HSE06 ΔSCF on r²SCAN+rVV10 geometries predicts that a C atom (in a molecule with no bond to the surface; bonded to 2 H, O and C; one of 3 alike) of intact adsorbed (3-aminopropyl)triethoxysilane on CH3-terminated amorphous SiO2 (4.1 Si-CH3 nm⁻²) (at a coverage of 0.69/nm²) (remark: not checked against measurements; one small patch, and a learned potential made the glass) has a core-level C 1s binding-energy shift (relative to C bonded to 2 H, O and C in gaseous APTES) of -0.29 eV.